Task: estimate the PBEsol+U result for F substituting for N (site 1 of 2) in Ti4CN3 (space group Cmmm) (16.7% F).
Answer: D(E) averaged from about 0.4 eV below to about 0.4 eV above EF 0.363 states/eV per atom

Q: What does r2SCAN meta-GGA give for a Co dopant on a Pd site (site 4 of 4) in Fe₂Pd₉Bi (space group P4/mmm, no. 123) (1 in 18)?
A: The substitution energy E_sub is 0.63 eV.

Task: estimate the DFT (PBEsol) result for IrAlF₆ (space group R-3, no. 148).
Answer: wavenumber of the lowest-lying optical phonon at the Brillouin zone centre (negative if imaginary) 156.0 cm^-1

Q: What does optB88-vdW give for Ba₂SrZn₂Ga₂ (space group R-3m, no. 166) (remark: doubtful: it includes the strain energy of another functional's geometry)?
A: The formation enthalpy is -0.37 eV per atom.

Task: estimate the mBEEF result for an ultrathin sheet of HgGaTeI (space group P3m1, no. 156) (3 layers) (remark: doubtful).
Answer: E_vac − E_VBM 4.52 eV

Q: What does PET-OMat-S (machine-learned potential) give for a neutral Sr-on-Ba antisite defect in BaSrPd₂Zn₂ (space group P-3m1, no. 164) (24-atom cell, from the pure elements)?
A: The defect formation energy is -0.09 eV.

Q: What does HSE06 hybrid DFT give for the (100) surface of LiVF6 (space group C2/m) (11.3 Å film)?
A: The surface formation energy is 0.08 J/m².

Task: estimate the HSE06 hybrid DFT result for a Pb dopant on a P site (next to 2 P) in HgP₂ (space group P4₃2₁2, no. 96) (1 in 32).
Answer: substitution energy E_sub 1.63 eV